CHC(O)CHC(C)O adsorbed on the Mo(111) surface; rev-vdW-DF2; shortest adsorbate-to-substrate C–Mo bond distance 2.12 Å; shortest adsorbate-to-substrate O–Mo bond distance 1.98 Å; max. C-C bond length (adsorbate) 1.49 Å; d_max(C-O) within the adsorbate 1.38 Å; d_max(C-H) within the adsorbate 1.12 Å